Simulation summary

formula & space group & system & experimental value & theory & remark & result \\
\hline
Ge3Si4C3 & Cm, #8 & at 16 gigapascals & - & GFN1-xTB (tight binding) & doubtful: the k-mesh, or the interpolation on it, may be too coarse & density of states within about 0.2 eV of the Fermi level 0.159 states/eV per atom \\
L12 FePd3 & - & at 7.5 gigapascals & FePd3 (Cu3Au type, Pm-3m) at ambient pressure: ordered moment 2.72 μB (for Fe, ordered state) & r2SCAN+SOC & - & density of states within about 0.2 eV of the Fermi level 0.585 states/eV per atom; largest spin moment on one atom 3.473 μB; largest orbital moment on one atom, in size 0.058 μB \\